rev-vdW-DF2 predicts that the SiH₂I₂* → SiHI₂* + H* step on Co/Si-terminated CoSi(100) carrying 1.3 preadsorbed N,N'-diisopropylacetamidinate (iPr-amd) ligands per nm² (1.56 nm² cell, iPr-amd: N,N'-diisopropylacetamidinate) (remark: this method missed its lab check on clean surfaces' barriers; the clean surface's cell may differ in width; the clean surface's value is doubtful) has a transition-state energy relative to that on the clean surface, both referenced to the gas phase of 0.00 eV.
rev-vdW-DF2 on r2SCAN+rVV10 geometries predicts that the reaction Si-O + NH3 → Si-NH2 + H-O of one molecule with one Si-O bond in glassy Hf₂Si₂O₅N₂ (one typical site, d(Si–O) = 1.59 Å, ∠Si–O–Hf = 129°, attacked Si coordination 4 O, leaving O coordination 1 Si + 1 Hf) (remark: barely checked against measurements; a learned potential made the glass; other bonds change too; probably about 0.2 eV too low, to judge by coupled cluster on molecules; the search is unsure in glasses with a metal; the highest of 2 saddles; includes the molecule's move from another atom, where it may react more easily; a higher saddle may lie on the way) has an activation barrier ΔE‡ referenced to the molecule's most stable precursor state at the bond of 1.59 eV.
r2SCAN gives heavily cadmium-doped BAs (F-43m, 1.1×10²¹ dopant atoms/cm³ on 3.12% of the boron sites) (regularly spaced neutral dopants, constrained to the pristine r2SCAN cell, no SO coupling) (remark: not checked against measurements) a distance of EF below the VB edge (undoped host, equal number of holes, jellium countercharge) of 0.390 eV.
r2SCAN+rVV10 gives the band of the in-plane vibration of H bonded to three Mo (mixed with the up-and-down vibration of H bonded to three Mo; 2 modes per cell) at the reacting site after the step OH* → O* + H* (earlier: OH is adsorbed alone) on bare Mo(110) (1.1 nm² cell) (remark: not checked against measurements; the product may have lower forms) an absolute IR intensity A per cell (E-field perpendicular to the surface) of 0.2 km/mol.
harmonic transition-state theory on r2SCAN+rVV10//rev-vdW-DF2 gives the reaction (CH3)2NNH2* → N(CH3)2* + NH2* on Ir(111) precovered with 1.9 (MeCp) per nm² (in-plane cell area 1.61 nm²) (remark: the same calculation in rev-vdW-DF2 missed its lab check on clean surfaces' barriers; any barrier to entering the layer is left out; may be too fast, as any rise to the separated fragments isn't counted) a log10 γ (reaction probability per gas-phase collision with the surface, no blocking by the layer, 300 °C) of 0.0.
HSE06 predicts that the In(Hf)–La(Hf) center in m-HfO₂ (charge -1, spin 1/2, about C1 symmetry, nucleus: Hf with 7 O at 2.01 to 2.34 Å, 2.17 Å from the atom with the most spin) (remark: this charge is never the stable one; the isotropic part lacks core polarization) has a Hf-177 isotropic HFCC of -25.5 MHz and a ¹⁷⁷Hf anisotropic hyperfine parameter b (A∥ = a + 2b) of -0.82 MHz.
r2SCAN+rVV10 predicts that the etch step (*Ge)GeF3 → *GeF + GeF2(g) (GeF2 leaving; once the site has reacted with 2 F2) on Si₀.₅Ge₀.₅(100)-(2×1), with one F on each dimer atom (surface area of 1.22 nm² per cell) (remark: one random arrangement of the alloy; other bonds change too) has a zero-point-energy contribution to the activation barrier of -0.04 eV and a ZPE correction to ΔEr to the separated products of -0.06 eV.
r2SCAN gives an In atom (bonded to 5 O at 2.04 to 2.17 Å) in amorphous oxide with a metal composition of In:Ga:Zn = 5:1:6 (quenched structure 6, no defects) (remark: such values missed their lab check, which had only other elements; a learned potential made the glass) a ¹¹⁵In C_Q of 43 MHz and a ηQ of 0.67.